First-principles data

crystal & space group & system & functional & atomic volume [A^3/atom] \\
\hline
rhombohedral InSbO$_3$ & R3m & under 4.5 GPa & r2SCAN+rVV10 & 15 \\
tetragonal CaLa$_2$Zn$_3$ & P4/mmm & - & r2SCAN+SOC & 26 \\